Calculated properties

crystal; space group; system; theory; remark; result
monoclinic dicalcium diphosphate; C2/m; -; AM05; -; lowest zone-center optical phonon frequency (negative if imaginary) 43.21 1/cm
hexagonal intermetallic ScNb3Zr2; P-62m; -; DFT-PBEsol; -; ρ_0λ along c 11.13 10⁻¹⁶ Ω m²
tetragonal intermetallic TaIrPtNi; I-4m2; -; DFT-PBEsol; -; "C13 230.9 GPa; C33 442.8 GPa; C44 156.8 GPa; direction-averaged ω_p 4.694 eV; basal-plane Drude plasma energy ħω_p 4.245 eV; Drude plasma energy ħω_p along the c axis 5.484 eV"
hexagonal intermetallic Zn3Mg; P63/mmc; -; DFT-r2SCAN; -; mean density of states in a window of roughly ±0.2 eV centred on E_F 0.220 states/eV per atom
cubic francium potassium yttrium iodide Fr2KYI6; Fm-3m; -; RS-DDH; -; theoretical direct gap E_g,dir 5.525 eV
Sb2Ga3BP6; Pmm2; -; DFT-HSE06; -; theoretical VBM–CBM gap 0.0 eV
monoclinic Ba4Zn2SbAsBi2; Cm; -; AM05; doubtful: it includes the strain energy of another functional's geometry; E_form -0.8 eV per atom
trigonal NiSrSeO6; P312; at a pressure of 6 GPa; DFT-PBEsol; -; lowest zone-center optical phonon frequency (negative if imaginary) 142.2 1/cm